1. full-Heusler MnPd$_2$Ge: WC net spin moment 1.01 μ_B/atom; vs experimental value: saturation moment per atom 0.8 μB (L2_1, additional phase present)
2. SrO$_2$ (strontium dioxide) (Cmcm, orthorhombic): revPBE relative energy vs. the I4/mmm polymorph -8.73 meV per atom
3. ordered Ga$_{0.25}$Sc$_{0.25}$In$_{0.5}$N (Cm, monoclinic): PBE computed E$_g$ 0.85 eV
4. ordered Ta$_{0.5}$Nb$_{1.5}$CN (C2/m, monoclinic), +3% biaxial strain in the (100) plane: PBE volume 11.4 A^3/atom